{"compound": "Ta6TeSe2", "space_group": "No. 12", "method": "HSE06", "calculated E_gap [eV]": 0.00}
{"compound": "Sc2NpPuO8", "space_group": "No. 65", "method": "HSE06", "calculated E_gap [eV]": 2.70}
{"compound": "SrPdSn2Si", "space_group": "No. 107", "method": "HSE06", "calculated E_gap [eV]": 0.00}
{"compound": "tetragonal tungsten bronze Ba3Nb5O15", "method": "HSE06", "calculated E_gap [eV]": 0.00}